Simulation summary

Crystal	Symmetry	Method	Remark	Energy of mixing from CsO4Br and CsO4I in the I41/amd structure [meV/atom]
Cs2O8IBr	I-4m2, tetragonal	revTPSS	doubtful: it includes the strain energy of another functional's geometry	1.013